formula & symmetry & system & functional & remark & result \\
\hline
SiH$_{3}$Cl on EtCp-covered Ni/Si-terminated NiSi(111) (1.9 EtCp per nm²) & - & cell cross-section 1.54 nm^2 & rev-vdW-DF2 & this method missed its lab check on clean surfaces; an adsorbed state may be short-lived; the clean surface's cell may differ in width; it binds differently on the clean surface & weakening of adsorption relative to the clean surface (positive if weaker) -0.22 eV \\
the aqueous cleavage of the Zr-N bond of ZrF3-NH2 (a cluster model of the oxidised surface of a nitride of Zr) by HF2⁻ & - & 3 further explicit waters, etchant at 1 mol/L, a path on which the metal first binds the new group & DLPNO-CCSD(T)/CBS//B3LYP-D4 plus ωB97M-V/SMD solvation & this method missed its lab check; includes the metal's uptake of water; the metal may hold too few waters & Gibbs free energy of the product complex relative to the separated reactants at 25 °C -216.5 kJ mol⁻¹ \\
bare Ag(111) & - & ordered monolayer of the alkyne C8H6 (R-C≡CH → RCC* + ½ H2, R = phenyl), 3.97 molecules per nm², 2 per cell & rev-vdW-DF2 & this kind of calculation missed its lab check & height of the monolayer's topmost atom above that of the uncoated surface, excluding hydrogen atoms 5.8 angstrom \\
α-cristobalite SiO2(101) with 4.9 single silanols per nm² & - & band of the C-C stretch of CH3 bonded to C (mixed with the C-C stretch of CH bonded to two C and Ru; the higher in wavenumber of 2 such; one mode per cell) at the reacting site after the step O-H* + Ru(EtCp)(dmpd) → O-Ru(dmpd)* + EtCpH (dmpd = 2,4-dimethylpentadienyl), 1.6 nm² cell & rev-vdW-DF2 & not checked against measurements; the product may have lower forms & I$_{IR}$ per cell (E ⊥ surface) 1.0 km/mol \\
amorphous InGaZnO_x (In/Ga/Zn molar ratio 3/1/2) & - & O atom (bonded to 2 In, 1 Ga and 1 Zn; 3.04 Å from the defect) at interstitial H (charge -1; as H on metal; nearest metals Zn at 1.7 Å, In at 1.8 Å, In at 2.8 Å, In at 2.8 Å and Ga at 3.4 Å) & r2SCAN meta-GGA & not checked against measurements; a learned potential made the glass; usually not the lowest form at this charge; without the cell's charged background, about 0.2 eV higher per unit of positive charge; with the core hole its sign may differ & initial-state O 1s core-level binding energy shift relative to the O average in the defect-free film -0.39 eV; initial-state chemical shift of the O 1s XPS binding energy from the same atom's defect-free value -0.17 eV \\
β-Si3N4(0001) with 6.0 NH2 and 6.0 NH per nm² & - & etch step (*N)2(*NH)SiF + HF(g) → (*N)(*NH)SiF2 + *NH (HF breaking the Si-N back bond (to *N)), 1.50 nm² cell & r2SCAN+rVV10 & not checked against measurements & E$_{ads}$ before reaction (negative = bound) -0.82 eV; reaction energy referenced to the separated reactants 0.01 eV; product energy relative to the isolated reactants, at the most favourable site found -0.27 eV \\
Hf in place of one Si atom 0.4 Å below the Sc-terminated ScSi(010) surface & - & axes c < a < b & rev-vdW-DF2 & this method missed its lab check on pure metals; run without spin, though it may be magnetic & formation energy of substitutional Hf on the Si site (referenced to the elemental solids) 3.19 eV \\
intermediate in the aqueous cleavage of the Si-N bond of Si(OSi(OH)3)(OH)2-NHSiH3 (a cluster model of nitride with silica on it) by HF with H3PO4 & - & 3 further explicit waters, etchant at 1 mol/L, its parts already together, associative path; at this point: adduct & ωB97M-V/SMD//B3LYP-D4 & - & WBI(Si–N_leaving) 0.39; charge of the central Si in Knizia's intrinsic atomic orbital scheme 1.91 e; IAO charge on the leaving N -0.95 e; Si-F Wiberg bond order (new bond) 0.52 \\
Sn_Al at the Al-terminated θ-CuAl$_{2}$(001)/TiN(001) coincidence interface & - & most stable solute position, Γ = 1/0.72 atoms/nm², 1:4 interface supercell, twisted by 0°, TiN lattice strained 0.3% and 0.3% & r2SCAN meta-GGA & an idealized interface, with no sites tried inside the TiN & r$_{min}$(Sn–Cu) measured from the solute 2.56 angstrom; r$_{min}$(Sn–Al) measured from the solute 2.71 angstrom; r$_{min}$(Sn–Ti) measured from the solute 2.80 angstrom; r$_{min}$(Sn–N) measured from the solute 2.91 angstrom; Voronoi volume V$_{V}$ of solute Sn 18.1 Å³ \\
amorphous Ga-Zn mixed oxide with a molar Ga-to-Zn ratio of 2:1 & - & O atom (bonded to 2 Ga and 1 Zn at 1.83 to 1.95 Å) (the 4th highest in coupling of 4 such), defect-free, melt-quenched sample 6 & HSE06 on r2SCAN geometries & such values missed their lab check; a learned potential made the glass & ¹⁷O quadrupole coupling C_Q (eQV_zz/h) 4.81 MHz \\
hydroxylated monoclinic ZrO2(-111), with 4.5 bridging OH per nm² & - & C atom (bonded to N and 3 C; one of 2 alike) of intact adsorbed SiH2(NHtBu)2, coverage 0.75 per nm² & r2SCAN on r2SCAN+rVV10 geometries & a bond of the surface opens & Bader charge on C in the ground state 0.41 e; Bader atomic charge q(C) in the core-hole final state, hole charge counted -0.70 e; Bader electrons gained by the adsorbate upon core-hole creation (overestimates the charge transfer) 0.14; initial-state ΔBE(C 1s) range across like atoms (max − min) 0.16 eV \\
C & Fd-3m & Mg on C's site next to Sn on C's site, charge +1, spin 1/2, about Cs symmetry, nucleus: Mg with 9 C at 1.83 to 2.07 Å and 1 Sn at 2.26 Å, part of the defect, 3.71 Å from the atom with the most spin & DD-PBE0 on HSE06 geometries & the isotropic part lacks core polarization & ²⁵Mg Fermi contact term a$_{iso}$ 1.53 MHz; b(²⁵Mg) = (A∥ − a)/2 -1.30 MHz \\
reaction H2* + Cl* → HCl* + H* on Al/Cu-terminated θ-CuAl2(101) & - & - & rev-vdW-DF2 & not checked against measurements & surface reaction energy ΔE, each adsorbate in its own cell 1.09 eV \\
adsorbed Al(CH$_{3}$)$_{3}$ on dmap-precovered (2.4 nm⁻²) Al/Ni-terminated NiAl(110) & - & 1.64 nm² cell, dmap: 1-dimethylamino-2-propoxide & rev-vdW-DF2 & this method missed its lab check on clean surfaces; the layer has a lower arrangement that the search missed; the clean surface's cell may differ in width; it binds differently on the clean surface & weakening of adsorption relative to the clean surface (positive if weaker) 0.52 eV \\
SiCl4 adsorbed on Si-terminated PtSi(011) (axes b < a < c) precovered with 3.8 CH3 per nm² & - & cell cross-section 1.58 nm^2 & rev-vdW-DF2 & this method missed its lab check on clean surfaces & binding energy to the surface (negative if bound) -0.43 eV; weakening of adsorption relative to the clean surface (positive if weaker) -0.05 eV \\
bare Pt(111) & - & Cl atom (in Cl3MoO; bonded to Mo, and to Pt of the surface; one of 2 alike) of the adsorbed product of the step MoOCl4 → MoOCl3* + Cl*, coverage 0.94 per nm² & RPBE ΔSCF on r2SCAN+rVV10 geometries & not checked against measurements; the program warned about the relaxation's electronic state; the product may have lower forms & Cl 2p3/2 binding energy shift relative to Cl bonded to Mo in gas-phase MoOCl$_{4}$ (work function of the adsorbate-free surface added) -1.99 eV \\
3C-carborundum & F$\bar{4}$3m, No. 216 & Mo substitutional on Si, 3C polytype, charge 0, spin 1, about Td symmetry, nucleus: C with 4 Si at 1.88 to 1.89 Å, 4.78 Å from the atom with the most spin, mean of 12 alike & r2SCAN on HSE06 geometries & - & N↑ − N↓ in the atom's Voronoi cell 0.004 electrons \\
4H-SiC:Pb (P63mc, 1.56% of C sites, [Pb] = 7.6×10²⁰ cm⁻³) & - & neutral impurity under periodic boundary conditions, hexagonal-layer site surrounded by 4 Si, site-symmetry group 3m, cell held at the undoped r2SCAN lattice, without spin-orbit coupling & r2SCAN meta-GGA & not checked against measurements; another form is close in energy, and other methods may prefer it & CB group velocity divided by that of the pristine host, corrected for supercell folding and taken at the level one electron per impurity atom would reach 0.96; spectral weight of the unfolded conduction band at the hypothetical E$_{F}$ for n = N$_{dopant}$ 94 %; lead admixture in the conduction band at the level reached if each dopant gave one electron 3.0 %; contribution of the replaced host atom to the conduction band before doping, at the Fermi level for one electron per dopant 0.3 % \\
the reaction CH3CH2CH2CH2* → CH3CH2CH2CH* + H* on Al/Ru-terminated RuAl(110) & - & - & RPBE//rev-vdW-DF2 & - & activation energy from the adsorbed reactant 0.24 eV \\
bilayer of MoSSe (S-Mo-Se from the bottom) on MoSSe (Se-Mo-S from the bottom) in AbA AbA stacking & - & -4% in-plane biaxial strain, sites labeled bottom to top, uppercase for anions and lowercase for cations & rev-vdW-DF2 & not checked against measurements; sensitive to the choice of valence shells & total energy minus that of the AbA BcB stacking sequence 67.38 meV per unit cell; vertical separation between the closest atomic planes of neighboring layers 3.625 angstrom \\
amorphous In-Zn mixed oxide with a molar In-to-Zn ratio of 1:2 & - & Zn atom (bonded to 4 O; to 3 O without the defect; 3.42 Å from the defect) at an O vacancy holding one H (charge +1; as H on metal; the missing O was bonded to 1 In and 3 Zn; nearest metals Zn at 1.9 Å, Zn at 2.0 Å, In at 2.3 Å, Zn at 2.6 Å and Zn at 3.4 Å) & HSE06 on r2SCAN geometries & such values missed their lab check; a learned potential made the glass & C_Q(⁶⁷Zn) 25.7 MHz \\
molybdenum mononitride & Pnma, No. 62 & one O atom captured by the N monovacancy, 6 Mo and 3 N around the oxygen atom & r2SCAN meta-GGA & - & Bader charge on O -1.27 e; Bader atomic volume of oxygen 9.4 Å³ \\
amorphous In-Ga-Zn oxide (In:Ga:Zn = 5:1:6) & - & Zn atom (bonded to 4 O; 3.96 Å from the defect) at an O vacancy holding one H (charge +1; as H on metal; the missing O was bonded to 2 In and 2 Zn; nearest metals In at 1.8 Å, In at 2.1 Å, Zn at 2.4 Å, Zn at 2.7 Å and Zn at 2.9 Å) & r2SCAN meta-GGA & such values missed their lab check; a learned potential made the glass; includes a lasting rearrangement of the glass & C_Q(⁶⁷Zn) -8.9 MHz; asymmetry η$_{Q}$ of the quadrupole coupling tensor 0.28 \\
OH⁻-mediated Ga–As bond scission in the GaAs model cluster GaCl$_{2}$(H$_{2}$O)-AsH$_{2}$ in water & - & hydrolysis reaction, 3 additional explicit waters, etchant concentration 1 mol/L & PBE0-D3(BJ)/SMD//B3LYP-D4 & this method missed its lab check; the metal has fewer neighbors than in many solids, so may react far more easily than its film; the metal may hold too few waters; ωB97M-V's barriers on metals are below measured ones & log10 of the pseudo-first-order Eyring rate constant per bond in s⁻¹ at 25 °C and 1 mol/L etchant -5.8 \\